DD-PBE0 on HSE06 geometries gives a Ru-on-Ti substitution in rutile titania (P4_2/mnm, #136) (charge +3, spin 1/2, about Cs symmetry, nucleus: Ti with 6 O at 1.88 to 2.14 Å, 3.68 Å from the atom with the most spin, mean of 4 alike) (remark: not checked against measurements; the sign means little, as η is near 1) a ⁴⁷Ti quadrupolar coupling constant of 24.1 MHz.